Calculated properties

## amorphous HfO$_{2}$ with 6.7×10¹⁴ OH/cm², reaction O-H* + Hf(MeCp)2Me2 → O-Hf(MeCp)2Me* + CH4 (Hf(MeCp)2Me2 = dimethylbis(methylcyclopentadienyl)hafnium) at a full inhibitor layer of (dimethylamino)trimethylsilane (bound by SiMe3(NMe2) + H* → SiC3H9* + C2H7N; 2.5 per nm²), cell footprint 1.19 nm², gas pressure set to 10 Pa
transition-state theory on HSE06-D3(BJ)//r2SCAN+rVV10 results
remark: not checked against measurements; a surface atom is drawn up, over an unknown barrier; an unconfirmed saddle; one patch of a glass that a learned potential made; with estimated vibrations
log10 of net reaction events per site per second at 150 °C, disregarding competing reactions: -22.4
log10 of net reaction events per site per second at 250 °C, disregarding competing reactions: -18.8
log10 of net reaction events per site per second at 350 °C, disregarding competing reactions: -16.3

## amorphous Si3N4 with 4.3 NH2 and 4.3 NH per nm², reaction [C5H9O2]* + MoO2Cl2 → Cl* + [C5H9O2]MoO2Cl at a full inhibitor layer of pivalic acid (bound by tBuCOOH + NH2* → C5H9O2* + NH3; 3.4 per nm²), less one molecule per cell,, 1.16 nm² cell, gas at 10 Pa
transition-state theory on HSE06-D3(BJ)//r2SCAN+rVV10 results
remark: not checked against measurements; from a constrained structure, not a true saddle; its edge-sharing tetrahedra may be unusually reactive; one patch of a glass that a learned potential made; the slab has a lower form; with estimated vibrations
log10 of net reaction events per site per second at 250 °C, disregarding competing reactions: -5.1
log10 of net reaction events per site per second at 400 °C, disregarding competing reactions: -4.4
log10 of net reaction events per site per second at 550 °C, disregarding competing reactions: -3.9

## bare ruthenium(0001), reaction [C4H7O]* + Hf(NMe2)4 → NMe2* + [C4H7O]Hf(NMe2)3* (Hf(NMe2)4 = tetrakis(dimethylamido)hafnium) at a full inhibitor layer of butanal (bound by butanal → C4H7O* + ½ H2; 3.8 per nm²), cell footprint 1.57 nm², gas pressure set to 10 Pa
transition-state theory on r2SCAN+rVV10 results
remark: not checked against measurements; from a constrained structure, not a true saddle; the product can fall back, so it assumes a further step that takes 1 s; with estimated vibrations
log10 of net reaction events per site per second at 150 °C, disregarding competing reactions: -15.3
log10 of net reaction events per site per second at 250 °C, disregarding competing reactions: -16.2
log10 of net reaction events per site per second at 350 °C, disregarding competing reactions: -16.8

## clean (100) surface of TiN, reaction [C5H7O2]* + Mo(MeCp)(CO)2(NO) → [C5H7O2]Mo(MeCp)(CO)(NO)* + CO (Mo(MeCp)(CO)2(NO) = dicarbonyl(methylcyclopentadienyl)(nitrosyl)molybdenum) at a full inhibitor layer of acetylacetone (enol) (bound by Hacac → C5H7O2* + ½ H2; 3.4 per nm²), less one molecule per cell,, cell footprint 1.78 nm², gas pressure set to 10 Pa
transition-state theory on r2SCAN+rVV10 results
remark: not checked against measurements; an unconfirmed saddle; other bonds change too; with estimated vibrations
log10 of net reaction events per site per second at 150 °C, disregarding competing reactions: -20.5
log10 of net reaction events per site per second at 250 °C, disregarding competing reactions: -17.2
log10 of net reaction events per site per second at 350 °C, disregarding competing reactions: -14.9

## bare W(110), reaction Hf(NEtMe)4 → Hf(NEtMe)3* + NEtMe* (Hf(NEtMe)4 = tetrakis(ethylmethylamido)hafnium) at a full inhibitor layer of trimethoxy(propyl)silane (bound by Si(nPr)(OMe)3 → SiC5H13O2* + CH2O* + ½ H2; 2.0 per nm²), 1.48 nm² cell, gas at 10 Pa
transition-state theory on rev-vdW-DF2//r2SCAN+rVV10 results
remark: not checked against measurements; from a constrained structure, not a true saddle; the final products' energy is unknown; the inhibitors move aside, over an unknown barrier; with estimated vibrations
log10 of net reaction events per site per second at 150 °C, disregarding competing reactions: -47.2
log10 of net reaction events per site per second at 250 °C, disregarding competing reactions: -39.6
log10 of net reaction events per site per second at 350 °C, disregarding competing reactions: -34.3

## amorphous SiO$_{2}$ with 4.1×10¹⁴ OH/cm², reaction O-H* + Ru(EtCp)(NC4H4) → O-Ru(EtCp)* + pyrrole (Ru(EtCp)(NC4H4) = (ethylcyclopentadienyl)(pyrrolyl)ruthenium), cell footprint 1.45 nm², gas pressure set to 10 Pa
transition-state theory on r2SCAN+rVV10 results
remark: this method missed its lab check on sticking probabilities; a lower path may exist; an upper limit; one patch of a glass that a learned potential made; the slab has a lower form
log10 of net reaction events per site per second at 150 °C, disregarding competing reactions: -5.1
log10 of net reaction events per site per second at 250 °C, disregarding competing reactions: -1.7
log10 of net reaction events per site per second at 350 °C, disregarding competing reactions: -0.8
log10 of net reaction events per site per second at 450 °C, disregarding competing reactions: -0.3

## amorphous Al$_{2}$O$_{3}$ with 7.2×10¹⁴ OH/cm², reaction C2H2N3* + H* → triazole at a full inhibitor layer of 1,2,4-triazole (bound by triazole + OH* → C2H2N3* + H2O; 2.7 per nm²), cell footprint 1.11 nm²
transition-state theory on ωB97M-V//r2SCAN+rVV10 results
remark: r2SCAN+rVV10 missed its lab check on layers' densities and losses; one patch of a glass that a learned potential made; the slab has a lower form; with estimated vibrations
log10 of net reaction events per site per second at 150 °C, disregarding competing reactions: -17.2
log10 of net reaction events per site per second at 250 °C, disregarding competing reactions: -10.6
log10 of net reaction events per site per second at 350 °C, disregarding competing reactions: -6.2
log10 of net reaction events per site per second at 450 °C, disregarding competing reactions: -3.3

## amorphous Ta$_{2}$O$_{5}$ with 4.7×10¹⁴ OH/cm², reaction [C2H3O2]H* + Ru(EtCp)2 → [C2H3O2]Ru(EtCp)* + EtCpH (Ru(EtCp)2 = bis(ethylcyclopentadienyl)ruthenium) at a full inhibitor layer of acetic acid (bound by AcOH + OH* → C2H3O2* + H2O; 3.9 per nm²), less one molecule per cell,, cell footprint 1.27 nm², gas pressure set to 10 Pa
transition-state theory on optB88-vdW//r2SCAN+rVV10 results
remark: not checked against measurements; from a constrained structure, not a true saddle; one patch of a glass that a learned potential made; the slab has a lower form; with estimated vibrations
log10 of net reaction events per site per second at 150 °C, disregarding competing reactions: -15.3
log10 of net reaction events per site per second at 250 °C, disregarding competing reactions: -10.1
log10 of net reaction events per site per second at 350 °C, disregarding competing reactions: -7.9